Simulation summary

Within r2SCAN with spin–orbit coupling + Boltzmann transport with a constant mean free path, orthorhombic PbAu2P2 [Cmcm] (r²SCAN geometry, a < c < b setting) (remark: the same calculation in r2SCAN missed its lab check) is found to have a low-field ordinary Hall constant at 295 K for a field applied along the a direction (positive if hole-like) of 3.34 ×10⁻¹⁰ m³/C, an ordinary RH at 295 K (H ∥ b, low-field limit, negative if electron-like) of -0.631 ×10⁻¹⁰ m³/C, a low-field ordinary RH (295 K, H ∥ c) of 0.395 ×10⁻¹⁰ m³/C and a 295 K ordinary Hall coeff. (low field, avg. over directions, − for electrons, + for holes) of 1.03 ×10⁻¹⁰ m³/C.